DFT results

[HSE06+D3] monoclinic benzene (C₆H₆), at p = 1 GPa: calculated direct band gap = 5.332 eV
[rVV10] C18H12F4 [P-1] (remark: doubtful: the cell isn't fully relaxed): calculated direct band gap = 1.408 eV
[DD-r2SCANH] cinnabar-type HgSe [P3₂21, no. 154]: calculated direct band gap = 1.493 eV, median energy of optical transitions = 4.218 eV [experiment: HgSe (F-43m): band gap = 0.0 eV (zero-gap material)]
[HSEsol] tetragonal zircon BiVO₄, uniaxially strained by +0.75% along [001]: calculated direct band gap = 3.791 eV
[r2SCAN-L] Cu2SiSe3 [Cc], -2.4% biaxial strain in the (010) plane: calculated direct band gap = 0.682 eV
[DSH] C₁₀H₁₂O₈ [P-1, no. 2], at p = 1.5 GPa: calculated direct band gap = 6.957 eV
[r2SCAN0] Rb₃ReO₄ [Imm2, no. 44], ε = +2.4% along [001], all other strain components zero: calculated direct band gap = 4.181 eV, median energy of optical transitions = 9.983 eV
[DD-RSH-CAM] Sc4TeSe5 [C2]: calculated direct band gap = 1.972 eV
[vdW-DF-C09] Pb4ZnS4Se [R3m]: calculated direct band gap = 1.250 eV
[DFT-PBEsol] PbCd2ZnSe4 [Cm], -0.8% biaxial strain in the (010) plane: calculated direct band gap = 1.012 eV
[DFT-HSE06] RaAgSF [P4/nmm, no. 129], uniaxially strained by -1.5% along [001]: calculated direct band gap = 2.302 eV, directionally averaged hole effective mass (harmonic mean) = 0.796 m_0, elastic strain energy = 0.716 meV/atom, σ (uniaxial, tension positive) = -0.615 GPa
[r2SCAN+D3(BJ)] SiI₄ [I-42m, no. 121]: calculated direct band gap = 2.992 eV
[LMBJ] Rb₂AgTlF₆ [C2/m, no. 12]: calculated direct band gap = 2.780 eV
[DFT-PBEsol] K₃AlF₆ [I4/m, no. 87]: calculated direct band gap = 6.683 eV
[HSE12s] ordered AgAl₀.₅Ga₀.₅O₂ [R-3m, no. 166]: calculated direct band gap = 4.238 eV, modulus of rigidity (Hill average) = 56.41 GPa, Hill-averaged Young's modulus = 152.4 GPa, stiffness matrix element C11 = 291.9 GPa, stiffness matrix element C12 = 95.67 GPa, stiffness matrix element C13 = 73.49 GPa
[DFT-HSE06] BaB₆ [Pm-3m, no. 221] (remark: doubtful): calculated direct band gap = 0.437 eV